## hexagonal La$_{2}$O$_{3}$, Y–Al complex (Y$_{\mathrm{La}}$–Al$_{\mathrm{La}}$), charge -1, spin 1/2, about Cs symmetry, nucleus: La with 7 O at 2.37 to 2.82 Å, 5.21 Å from the atom with the most spin
PBEsol on HSE06 geometries results
remark: the isotropic part lacks core polarization
isotropic ¹³⁹La hyperfine coupling a: -1.73 MHz
axial ¹³⁹La hyperfine coupling b (A∥ = a + 2b): 4.17 MHz